Crystal	Space group	Case	Theory	Ionization potential [eV]
BiSbSe2Te	#160	two-dimensional (2D) nanosheet, 1-layer	TPSS	5.65
C	Fd-3m	(110) surface, 6.3 Å film, hydrogen-capped	BLYP	3.40